DFT results

Within WC, a substitutional Bi impurity at the Ge site in GeSiO₄ (space group C222₁) (1 in 4) is found to have a cell spin magnetic moment of 1 μ_B and a largest local magnetic moment (spin contribution) of 0.173 μ_B.
A (010)-cut slab of ZrSiN₂F₂ (about 7 Å thick (on the ordered crystal's own axes), with Br for the outermost F) was studied in LDA, where its VBM depth below vacuum equals 5.81 eV.
A neutral Ge self-interstitial in Sn₂GeSi₉ (space group P31m) (36-atom cell, from the pure elements) was studied in revPBE (remark: doubtful: it includes the strain energy of another functional's geometry), where its formation energy E_f equals 2.86 eV.
Within LDA, a substitutional In impurity at the Ge site (site 3 of 4) in Ge₂SiN₄ (space group Pm) (1 in 12) (remark: doubtful: it includes the strain energy of another functional's geometry) is found to have an energy of substitution of 2.79 eV.